We ran r2SCAN+SOC on p-type transport in La2MgZnS5 (#36) and found that its (S²σ/τ)_max at T = 900 K is 28 ×10¹⁰ W/(m K² s).
When conduction-band electrons in GeAs4Se7 (#164) is calculated with r2SCAN+SOC (remark: The undoped crystal's own electrons and holes change the coefficient by 10 μV/K or more up to 10¹⁸ per cm³ at 600 K and up to 10¹⁹ at 900 K, and the second set's often at heavier doping and lower temperature too. Those values hang on the gap, and on giving electrons and holes the same relaxation time. r2SCAN usually makes a gap too narrow. HSE06 gives these bands a gap of 0.66 eV), the maximum PF/τ at 300 K with a Seebeck coefficient of at least 100 μV/K in magnitude is 2.3 ×10¹⁰ W/(m K² s).
We ran HSE06+SOC on p-type transport in KNO3 phase II (remark: The holes are so heavy that they may hop rather than move in bands, which the calculation assumes) and found that its (S²σ/τ)_max at T = 600 K is 17 ×10¹⁰ W/(m K² s).
When p-type transport in ordered CdTe0.8S0.2 (#160) is calculated with r2SCAN+SOC (remark: The undoped crystal's own electrons and holes change the coefficient by 10 μV/K or more up to 10¹⁸ per cm³ at 600 K and up to 10¹⁹ at 900 K, and the second set's often at heavier doping and lower temperature too. Those values hang on the gap, and on giving electrons and holes the same relaxation time. r2SCAN usually makes a gap too narrow. HSE06 gives these bands a gap of 0.84 eV), the maximum PF/τ at 600 K with a Seebeck coefficient of at least 100 μV/K in magnitude is 8.5 ×10¹⁰ W/(m K² s).
We ran r2SCAN+SOC on conduction-band electrons in CaSb2Te4 (#166) (remark: The undoped crystal's own electrons and holes change the coefficient by 10 μV/K or more up to 10¹⁸ per cm³ at 600 K and up to 10¹⁹ at 900 K, and the second set's often at heavier doping and lower temperature too. Those values hang on the gap, and on giving electrons and holes the same relaxation time. r2SCAN usually makes a gap too narrow. HSE06 gives these bands a gap of 0.53 eV) and found that its (S²σ/τ)_max at T = 300 K is 3.1 ×10¹⁰ W/(m K² s), its (S²σ/τ)_max at T = 600 K is 10 ×10¹⁰ W/(m K² s) and its (S²σ/τ)_max at T = 900 K is 22 ×10¹⁰ W/(m K² s).